Simulation summary

| compound | case | functional | remark | difference in gas-referenced transition-state energy between the covered and clean surfaces (covered − clean) [eV] |
|---|---|---|---|---|
| CH<sub>3</sub>OH* → CH<sub>2</sub>OH* + H* on Ru(10-15) with 0.6 p-cymene molecules per nm² preadsorbed | 1.69 nm² cell, cymene: p-cymene | r2SCAN+rVV10//rev-vdW-DF2 | the same calculation in rev-vdW-DF2 missed its lab check on clean surfaces' barriers; the search may have missed a lower arrangement of the layer; the clean surface's cell may differ in width | 0.05 |
| reaction Ni(iPr-dad)2* → Ni(CH3CH(CH3)NCHCHNC(CH3)CH3)(iPr-dad)* + H* on Ni/Si-terminated NiSi(111) precovered with 2.6 H per nm² | 1.54 nm² cell, iPr-dad: 1,4-diisopropyl-1,4-diazabutadiene | r2SCAN+rVV10//rev-vdW-DF2 | the same calculation in rev-vdW-DF2 missed its lab check on clean surfaces' barriers; it binds differently on the clean surface | 0.53 |
| cleavage of NbF<sub>5</sub>* into NbF<sub>4</sub>* + F* on a NbSi<sub>2</sub>(10-12) slab terminated by Si and pre-covered by 6.5 CH<sub>3</sub> per nm² | A = 1.53 nm² | optB88-vdW//rev-vdW-DF2 | the same calculation in rev-vdW-DF2 missed its lab check on clean surfaces' barriers; the surface itself rearranges; the layer rearranges into a higher form than its reference, and a lower one may exist; may include a further rebuilding of the surface; only an estimate, as no saddle converged; it binds differently on the clean surface | 1.13 |
| reaction Co(iPr-amd)2* → Co(CH3CH(CH3)NC(CH3)NC(CH3)CH3)(iPr-amd)* + H* on Co/Si-terminated CoSi(100) precovered with 2.6 CH3 per nm² | 1.56 nm² cell, iPr-amd: N,N'-diisopropylacetamidinate | optB88-vdW//rev-vdW-DF2 | the same calculation in rev-vdW-DF2 missed its lab check on clean surfaces' barriers; the barrier may be far too high, as the path may not begin at the reactant's lowest pose; it binds differently on the clean surface | 1.02 |
| the reaction Si3H8* + Cl* → SiH3SiH2SiH2* + HCl* on Si-terminated MnP-type RhSi(011) (axes b < a < c) precovered with 7.6 Cl per nm² | 1.58 nm² cell | r2SCAN+rVV10//rev-vdW-DF2 | the same calculation in rev-vdW-DF2 missed its lab check on clean surfaces' barriers; the layer rearranges into a higher form than its reference, and a lower one may exist; it binds differently on the clean surface; the clean surface's value is doubtful | 1.72 |
| Rh(hfac)(CO)<sub>2</sub>* → Rh(CF<sub>3</sub>C(O)CC(CF<sub>3</sub>)O)(CO)<sub>2</sub>* + H* on Rh(211) with 4.5 Si atoms nm⁻² preadsorbed | 1.78 nm² cell, hfac: hexafluoroacetylacetonate | r2SCAN+rVV10//rev-vdW-DF2 | the same calculation in rev-vdW-DF2 missed its lab check on clean surfaces' barriers; the slab's lower magnetic state isn't used; it binds differently on the clean surface | -0.02 |
| reaction Ti(CH3)2Cp2* → Ti(CH3)2(Cp)* + (Cp)* on Si-terminated C54-TiSi2(111) precovered with 5.5 I per nm² | A = 1.82 nm² | r2SCAN+rVV10//rev-vdW-DF2 | the same calculation in rev-vdW-DF2 missed its lab check on clean surfaces' barriers; DFT didn't follow the whole path; it binds differently on the clean surface | 0.25 |
| O loss from MoOCl<sub>4</sub>* to give MoCl<sub>4</sub>* and O* on the Si-terminated (110) facet of Mo<sub>3</sub>Si already carrying 14.8 H adatoms per nm² | A = 1.35 nm² | r2SCAN+rVV10//rev-vdW-DF2 | the same calculation in rev-vdW-DF2 missed its lab check on clean surfaces' barriers; the saddle has no imaginary mode on a rigid slab; the layer rearranges into a higher form than its reference, and a lower one may exist; the saddle is mainly another motion than the bond's breaking | 0.47 |